First-principles data

compound, symmetry, system, functional, remark, surface energy γ [J/m²]
millerite (NiS), R3m, "(11-20) surface, 4.7 Å film", PET-OMat-S (machine-learned potential), -, 0.56
cesium hexafluorobromate(V) (CsBrF6), R-3m, "(11-20) face, 14.4-Å-thick slab", PET-MAD-S 1.6 (machine-learned potential), -, 0.13
VPdAu(100), I4mm, 11.0-Å-thick slab, r²SCAN, -, 1.69
Zn3S2Se(110), Cmc2_1, 3.8-Å-thick slab, r²SCAN, -, 0.37
hexalithium uranate (Li6UO6), R-3m, "(10-11) face, 15.5-Å-thick slab", PET-OMat-S (machine-learned potential), -, 0.45
SrAgCu2Sb2, P-3m1, "(10-10) surface, 11.4 Å film", PET-MAD-S 1.6 (machine-learned potential), -, 0.77
ScNiGa2, Cmcm, "(010) surface, 18.9 Å film", GGA-PBEsol, -, 1.51
Mn2AuN(11-20), R-3m, 4.3-Å-thick slab, PET-OMat-S (machine-learned potential), -, 1.44
CdZnSSe(010), Pm, 10.1-Å-thick slab, vdW-DF-cx, doubtful: it includes the strain energy of another functional's geometry, 0.49
CoSb2O6, P-31m, "(11-20) surface, 10.4 Å film", r²SCAN, not the ground state, 1.53
La2CrO6(001), C2/c, 4.0-Å-thick slab, BEEF-vdW, doubtful: it includes the strain energy of another functional's geometry, 0.70
Mn6Ge2P(10-10), P-62m, 10.9-Å-thick slab, GGA-PBEsol, -, 2.29
MgZrNi2, Amm2, "(010) surface, 6.7 Å film", DFT-LDA, doubtful: it includes the strain energy of another functional's geometry, 1.87
RuPd2NiGe2(100), P4_2/nmc, 5.5-Å-thick slab, HSE, doubtful: it includes the strain energy of another functional's geometry, 1.59
CaV3O8(110), C2/m, 9.3-Å-thick slab, r²SCAN, -, 1.02
Ba2AuCuAs2, P-6m2, "(11-20) surface, 11.0 Å film", SG4, doubtful: it includes the strain energy of another functional's geometry, 0.73
Y4Al2O(100), I4/mmm, 4.5-Å-thick slab, MACE-MPA-0 (machine-learned potential), -, 0.88
RuNi5, Pmmn, "(010) surface, 11.2 Å film", r2SCAN+rVV10, doubtful: it includes the strain energy of another functional's geometry, 2.75
MgRhSi2(010), Cmcm, 4.5-Å-thick slab, GGA-PBEsol, -, 1.40
SrRhZn(100), P4/nmm, 11.2-Å-thick slab, AM05, doubtful: it includes the strain energy of another functional's geometry, 1.09
diindium selenide (In2Se), Cmcm, "(001) face, 6.0-Å-thick slab", DFT-LDA, doubtful: it includes the strain energy of another functional's geometry, 0.33
Ca3PdGa3Ge2(10-10), P-62m, 17.9-Å-thick slab, HISS, doubtful: it includes the strain energy of another functional's geometry, 1.01
RaSr2F6, I4/mmm, "(100) surface, 4.2 Å film", GGA-PBEsol, -, 0.43
KO3Br(11-20), R3m, 11.9-Å-thick slab, PET-MAD-S 1.6+D3(BJ) (machine-learned potential), -, 0.28
Ca2VO4(010), Pbam, 9.2-Å-thick slab, LDA+U, doubtful: it includes the strain energy of another functional's geometry, 1.60
Sr2Zn3, Cmce, "(110) surface, 5.0 Å film", DFT-LDA, doubtful: it includes the strain energy of another functional's geometry, 0.70
In2Te(010), Cmcm, 19.4-Å-thick slab, PET-MAD-S 1.6 (machine-learned potential), -, 0.38
WCo5Al4(101), P4/mmm, 10.9-Å-thick slab, SG4, doubtful: it includes the strain energy of another functional's geometry, 3.24
Cd2Zn3Se2Te3, Cm, "(010) surface, 6.4 Å film", r²SCAN, -, 0.35
LaPt2Ge, Pnma, "(100) surface, 3.8 Å film", GGA-PBEsol, -, 1.28
IrRhAl4, C2/m, "(010) surface, 3.6 Å film", vdW-DF3-opt2, doubtful: it includes the strain energy of another functional's geometry, 1.93
BeZn3S2Se2(11-20), R3m, 7.6-Å-thick slab, SevenNet-0 (machine-learned potential), -, 0.37